{"formula": "triclinic Pb2MoTe2F26", "sg": "P-1", "xc": "r2SCAN+rVV10", "energy of formation [eV/atom]": -2.26}